Computed values

Formula  Symmetry  Method  Remark  Resistivity at 600 K by DMFT [μΩ cm]  Seebeck coefficient at 600 K by DMFT [μV/K]
HfCoGe  Pnma  r²SCAN+DMFT at 600 K with a fixed double counting, paramagnetic, with an assumed rate for phonons  with mostly assumed scattering  123  8.4